Compound; Symmetry; Case; Functional; PBE energy relative to the lower-energy structure reported in the trial [meV per atom]
NiAs-type TiS; -; compare: structure; PBE against the same structure; 49
CoP2; Pnnm; compare: structure; PBE against the same structure; 35